DFT results

Zr-substituted wurtzite AlN (cation-site fraction 12.5%) with compensating cation vacancies (cation-site fraction 4.17%), stress-free, one quasi-random Al40Zr6N48 cell by r2SCAN (remark: the same calculation in r2SCAN+rVV10 missed its lab check) -> ε∞ perpendicular to c 4.68, high-frequency relative permittivity ε∞ along c 4.86
wurtzite GaN with Zn on 12.5% of the cation sites and Si on 12.5% of the cation sites, stress-free, one quasi-random Ga36Zn6Si6N48 cell by r2SCAN (remark: the same calculation in r2SCAN+rVV10 missed its lab check) -> ε∞ perpendicular to c 5.34, high-frequency relative permittivity ε∞ along c 5.53
wurtzite GaN doped with 8.33% La on the cation sites, (0001) film at +1% biaxial strain, one quasi-random Ga44La4N48 cell by r2SCAN (remark: the same calculation in r2SCAN+rVV10 missed its lab check) -> ε∞ perpendicular to c 5.89, high-frequency relative permittivity ε∞ along c 5.94
Zr-substituted wurtzite AlN (cation-site fraction 6.25%) with compensating cation vacancies (cation-site fraction 2.08%), (0001) film at +3% biaxial strain, one quasi-random Al44Zr3N48 cell by LDA (remark: the same calculation in r2SCAN+rVV10 missed its lab check) -> ε∞ perpendicular to c 4.83, high-frequency relative permittivity ε∞ along c 5.07
wurtzite Al0.75Sc0.25N with Si on 6.25% of the cation sites and compensating vacancies on 2.08% of the cation sites, (0001) film at -3% biaxial strain, one quasi-random Al32Sc12Si3N48 cell by PBEsol (remark: the same calculation in r2SCAN+rVV10 missed its lab check) -> ε∞ perpendicular to c 5.20, high-frequency relative permittivity ε∞ along c 5.48
wurtzite-structure AlN containing 16.7 at.% calcium and 16.7 at.% germanium relative to total cations, stress-free, one quasi-random Al32Ca8Ge8N48 cell by r²SCAN+rVV10 (remark: this method missed its lab check) -> ε∞ perpendicular to c 4.70, high-frequency relative permittivity ε∞ along c 4.82
wurtzite-structure AlN containing 33.3 at.% zinc and 16.7 at.% tantalum relative to total cations, stress-free, one quasi-random Al24Zn16Ta8N48 cell by PBEsol (remark: the same calculation in r2SCAN+rVV10 missed its lab check) -> ε∞ perpendicular to c 6.21, high-frequency relative permittivity ε∞ along c 6.78
wurtzite-structure AlN containing 12.5 at.% lithium and 12.5 at.% phosphorus relative to total cations, stress-free, one quasi-random Al36Li6P6N48 cell by r2SCAN (remark: the same calculation in r2SCAN+rVV10 missed its lab check) -> ε∞ perpendicular to c 4.38, high-frequency relative permittivity ε∞ along c 4.58
wurtzite-structure AlN containing 16.7 at.% calcium and 16.7 at.% titanium relative to total cations, stress-free, one quasi-random Al32Ca8Ti8N48 cell by r²SCAN+rVV10 (remark: this method missed its lab check) -> ε∞ perpendicular to c 5.17, high-frequency relative permittivity ε∞ along c 5.36
wurtzite-structure GaN containing 4.17 at.% calcium and 4.17 at.% zirconium relative to total cations, stress-free, one quasi-random Ga44Ca2Zr2N48 cell by PBEsol (remark: the same calculation in r2SCAN+rVV10 missed its lab check) -> ε∞ perpendicular to c 6.03, high-frequency relative permittivity ε∞ along c 6.24
wurtzite Al0.83Sc0.17N doped with 16.7% La on the cation sites, stress-free, one quasi-random Al32Sc8La8N48 cell by r²SCAN+rVV10 (remark: this method missed its lab check) -> ε∞ perpendicular to c 5.56, high-frequency relative permittivity ε∞ along c 5.62
AlN (wurtzite, compensated vacancies, cation sites 2.08% vacant, N sites 2.08% vacant), stress-free, Al47N47 cell by PBEsol (remark: the same calculation in r2SCAN+rVV10 missed its lab check) -> ε∞ perpendicular to c 4.67, high-frequency relative permittivity ε∞ along c 4.81
wurtzite-structure GaN containing 8.33 at.% calcium and 8.33 at.% silicon relative to total cations, stress-free, one quasi-random Ga40Ca4Si4N48 cell by HSE06 (remark: the same calculation in r2SCAN+rVV10 missed its lab check) -> ε∞ perpendicular to c 5.06, high-frequency relative permittivity ε∞ along c 5.19
wurtzite AlN with Mg on 16.7% of the cation sites and Hf on 16.7% of the cation sites, (0001) film at +3% biaxial strain, one quasi-random Al32Mg8Hf8N48 cell by r2SCAN (remark: the same calculation in r2SCAN+rVV10 missed its lab check) -> ε∞ perpendicular to c 4.80, high-frequency relative permittivity ε∞ along c 5.08
wurtzite-structure GaN containing 16.7 at.% magnesium and 16.7 at.% hafnium relative to total cations, (0001) film at +2% biaxial strain, one quasi-random Ga32Mg8Hf8N48 cell by r²SCAN+rVV10 (remark: this method missed its lab check) -> ε∞ perpendicular to c 5.66, high-frequency relative permittivity ε∞ along c 5.82
wurtzite-type GaN doped with beryllium on 4.17% of the cation sites and oxygen on 4.17% of the anion sites, stress-free, one quasi-random Ga46Be2N46O2 cell by r2SCAN (remark: the same calculation in r2SCAN+rVV10 missed its lab check) -> ε∞ perpendicular to c 5.27, high-frequency relative permittivity ε∞ along c 5.41